First-principles data

crystal	system	theory	remark	result
beta-Si3N4	H-for-N substitution, 2c position of the N sublattice (on the triad axis), uncharged defect, H displaced from the site on relaxation	DFT-PBEsol	its small supercell probably lowers the symmetry; rough, as an atom is too loosely held to be harmonic	stretching force constant between H and Si (the nearest Si among the neighbors of H and of its starting site) 18.2 eV/Å²; stretching force constant between H and Si (the 2nd nearest Si among the neighbors of H and of its starting site) 0.1 eV/Å²; stretching force constant between H and Si (the 3rd nearest Si among the neighbors of H and of its starting site) 0.7 eV/Å²; stretching force constant between H and N (the nearest N among the neighbors of H and of its starting site) 1.8 eV/Å²; stretching force constant between H and N (the 2nd to 3rd nearest N among the neighbors of H and of its starting site) 1.6 eV/Å²
Si	substitutional H, charge state +1, H relaxed off-center, resembling an interstitial–vacancy pair	DFT-r2SCAN	rough, as an atom is too loosely held to be harmonic	stretching force constant between H and Si (the nearest Si among the neighbors of H and of its starting site) 16.5 eV/Å²; stretching force constant between H and Si (the 2nd to 4th nearest Si among the neighbors of H and of its starting site) 0.2 eV/Å²; stretching force constant between H and Si (the 5th to 7th nearest Si among the neighbors of H and of its starting site) 0.5 eV/Å²